First-principles data

Compound, Symmetry, Case, Functional, Remark, Surface energy σ [J/m²]
rhombohedral elemental rhodium (Rh), "R-3m, #166", "(0001) surface, film 6.5 angstroms in thickness", PET-MAD-S 1.6 (machine-learned potential), -, 2.23
triclinic Sc5SeS5 (010), "P-1, #2", film 10.9 angstroms in thickness, r²SCAN, -, 1.54
tetragonal SrPtAl2Si (100), "I4mm, #107", film 6.3 angstroms in thickness, PET-OMAD-S (machine-learned potential), -, 1.14
rhombohedral ordered Mg0.25Cd0.75S0.25Te0.75 (11-20), "R3m, #160", film 4.5 angstroms in thickness, DFT-LDA, doubtful: it includes the strain energy of another functional's geometry, 0.36
rhombohedral Mg4RhPd2Au (11-20), "R-3m, #166", film 11.1 angstroms in thickness, HSE, doubtful: it includes the strain energy of another functional's geometry, 1.15
orthorhombic Sc5BiSe4 (010), "Immm, #71", film 8.3 angstroms in thickness, HSEsol, doubtful: it includes the strain energy of another functional's geometry, 0.47
monoclinic NiAuSn4 (010), "P2_1/c, #14", film 12.7 angstroms in thickness, DFT-LDA, doubtful: it includes the strain energy of another functional's geometry, 0.66
zinc metasilicate ilmenite (11-20), -, film 9.5 angstroms in thickness, optB88-vdW, doubtful: it includes the strain energy of another functional's geometry, 1.63
trigonal ordered BaCd0.5Zn0.5OS (11-20), "P3m1, #156", film 8.2 angstroms in thickness, PBEsol+D3(BJ), doubtful: it includes the strain energy of another functional's geometry, 0.87
orthorhombic CaMn2NP (100), "Cmcm, #63", film 7.1 angstroms in thickness, PET-OMat-S (machine-learned potential), -, 1.55
rhombohedral Pt3AuSb8 (0001), "R-3, #148", film 3.8 angstroms in thickness, PET-OMat-S (machine-learned potential), -, 0.47
ScCo2BSi, I4mm, "(100) surface, 7.2 Å film", rev-vdW-DF2, doubtful: it includes the strain energy of another functional's geometry, 2.71